## KTl(BH4)2 [R-3m]
r2SCAN + spin-orbit coupling results
magnitude of the valence-band spin splitting: 0.00 meV
valence-band spin-splitting strength α$_v$: 0.00 eV Å
conduction-electron spin splitting: 0.00 meV
k-linear conduction-band spin-splitting coefficient: 0.00 eV Å

## rhombohedral LuBiSe$_3$ [R3m, no. 160]
r2SCAN + spin-orbit coupling results
magnitude of the valence-band spin splitting: 97 meV
valence-band spin-splitting strength α$_v$: 0.94 eV Å
conduction-electron spin splitting: 280 meV
k-linear conduction-band spin-splitting coefficient: 2.5 eV Å

## orthorhombic K$_2$P$_3$ [Fddd, no. 70]
r2SCAN + spin-orbit coupling results
magnitude of the valence-band spin splitting: 0.00 meV
valence-band spin-splitting strength α$_v$: 0.00 eV Å
conduction-electron spin splitting: 0.00 meV
k-linear conduction-band spin-splitting coefficient: 0.00 eV Å

## Zn3PBr2F [Pm]
r2SCAN + spin-orbit coupling results
magnitude of the valence-band spin splitting: 0.00 meV
conduction-electron spin splitting: 0.00 meV
k-linear conduction-band spin-splitting coefficient: 0.06 eV Å